DFT results

Ni2AuSn4 [R-3m], V substituting for Sn (10-fold site), 1 in 16 by r2SCAN → density of states within about 0.4 eV of the Fermi level 0.397 states/eV per atom, spin polarisation near the Fermi level 12.32 %, net spin moment of the cell 1.927 μB, largest spin moment on one atom 1.980 μB
TiVC [I-4m2], (100) surface, 4.1 Å film by HSE06 → calculated smallest direct gap 0.264 eV
triclinic Be₂Ge₂PSb₂As [P1] by r2SCAN → hole mass (harmonic mean over directions) 0.150 m_e, shear modulus (Hill average) 50.94 GPa, Young's modulus (Hill average) 122.8 GPa, energy of mixing from Be2Ge2PAs3 and Be2Ge2PSb3 in the C2 structure 6.739 meV/atom, Poisson's ratio (Hill average) 0.205, longitudinal speed of sound in a polycrystal 5.304 km/s
orthorhombic Cd₃ZnS₂Te₂ [Pmm2], phosphorus substituting for tellurium (PTe) (next to 2 Cd and 2 Zn), 1 in 8 by PET-OMAD-S+D3(BJ) (machine-learned potential) → substitution energy 0.85 eV